Computed values

According to HSE06, the point defect v_W^{×} in VW (No. 221) (periodic cell with 32 atoms) has an electronic DOS in a window of about ±0.4 eV centered on the Fermi energy of 0.719 states/eV per atom.